First-principles data

r2SCAN+D3(BJ) run on BiSe2S3F (P1) (remark: without LO-TO splitting) finished: highest-frequency Γ mode without LO–TO splitting = 450 cm^-1
GGA-PBEsol run on Ag2AsS3 (Imm2), under biaxial strain of -3% in the (100) plane (remark: without LO-TO splitting) finished: highest-frequency Γ mode without LO–TO splitting = 376 cm^-1
GGA-PBEsol run on L12 Pt3Sn, under biaxial strain of +1% in the (111) plane (remark: without LO-TO splitting) finished: highest-frequency Γ mode without LO–TO splitting = 173 cm^-1
GGA-PBEsol run on antiperovskite Rb3AuO (Pm-3m) (remark: without LO-TO splitting) finished: highest-frequency Γ mode without LO–TO splitting = 181 cm^-1
PET-MAD-S 1.6+D3(BJ) (machine-learned potential) run on SiAsS (P-1) (remark: without LO-TO splitting) finished: highest-frequency Γ mode without LO–TO splitting = 525 cm^-1
SevenNet-l3i5 (machine-learned potential) run on In3TeSeS (P3m1) (remark: doubtful: it relaxed to a cell whose proportions differ from the given one's by over 8%; without LO-TO splitting) finished: highest-frequency Γ mode without LO–TO splitting = 165 cm^-1
GGA-PBEsol run on InO (indium monoxide) (I4/mmm) (remark: without LO-TO splitting) finished: highest-frequency Γ mode without LO–TO splitting = 513 cm^-1
r2SCAN meta-GGA run on Sc6TaSbO2 (Fm-3m), on the lattice of Sc6TaNbO2 (remark: without LO-TO splitting) finished: highest-frequency Γ mode without LO–TO splitting = 433 cm^-1